Simulation summary

## MgZn₇Se₈ (space group F4̄3m, cubic), Sc-on-Mg substitution (Sc_Mg), alloy with an ordered atomic arrangement
DD-RSH-CAM results
Sc–Se nearest-neighbour bond length for charge +1: 2.54 Å
off-center displacement of Sc (charge state +1): 0.02 Å
Sc–Se nearest-neighbour bond length for charge 0: 2.61 Å
off-center displacement of Sc (charge state 0): 0.01 Å